compound & method & remark & segregation energy of the defect from the RuAl lattice interior (negative = trapped at the boundary) [eV] \\
\hline
diffusion of the interstitial C along the Σ3 (111)[1-10] symmetric tilt grain boundary in CsCl-type RuAl & GGA-PBEsol & not checked against measurements & 0.27 \\